a bilayer of GaSe-type GaInS2 (S-In-Ga-S from the bottom) on GaSe-type GaInS2 (S-Ga-In-S from the bottom) midway between AbbA BaaB and AbbA CbbC stacking (anion positions in capital letters, lowest atomic plane first) was studied in r2SCAN+rVV10 (remark: not checked against measurements), where its energy vs. the AbbA BaaB stacking equals 16.62 meV per unit cell and its vertical separation between the closest atomic planes of neighboring layers equals 3.204 angstrom.

Within HSE06-D3(BJ) on r2SCAN+rVV10 geometries, a bilayer of GaSe-type In2SSe (Se-In-In-S from the bottom) on GaSe-type In2SSe (S-In-In-Se from the bottom) midway between AbbA BaaB and AbbA CbbC stacking (sites lettered from the bottom, anions in capitals) (remark: not checked against measurements; sensitive to the layer spacing, which this method didn't relax) is found to have an energy vs. the AbbA BaaB stacking of 23.10 meV per unit cell.

a bilayer of GaSe-type Ga2SSe (Se-Ga-Ga-S from the bottom) on GaSe in AbbA AccA stacking (registry given bottom first, anions in caps, strained to a shared lattice constant a) was studied in DFT-LDA (remark: not checked against measurements), where its energy vs. the AbbA BaaB stacking equals 54.55 meV per unit cell, its vertical separation between the closest atomic planes of neighboring layers equals 3.822 angstrom and its potential step ΔV (upper minus lower vacuum) equals -222.5 mV.

Within optB86b-vdW, a bilayer of GaSe-type Ga2SSe (S-Ga-Ga-Se from the bottom) on GaSe-type Ga2SSe (Se-Ga-Ga-S from the bottom) in AbbA AccA stacking (anion positions in capital letters, lowest atomic plane first) (remark: not checked against measurements; sensitive to the choice of valence shells) is found to have an energy vs. the AbbA BaaB stacking of 69.83 meV per unit cell and a vertical separation between the closest atomic planes of neighboring layers of 3.743 angstrom.

Within rev-vdW-DF2, a bilayer of GaSe-type GaInTe2 (Te-Ga-In-Te from the bottom) in AbbA AccA stacking (sites lettered from the bottom, anions in capitals) (remark: not checked against measurements; sensitive to the choice of valence shells) is found to have an energy vs. the AbbA BaaB stacking of 92.49 meV per unit cell and a vertical separation between the closest atomic planes of neighboring layers of 4.163 angstrom.